DFT results

When Cd3ZnTe4 (space group P3m1) is calculated with GLLB-SC, the electron effective mass is 0.10 m_0. When Zn₂Ge₂AsP₃ (space group C2) (under 1.5 GPa) is calculated with SCAN (remark: doubtful), the electron effective mass is 0.37 m_0.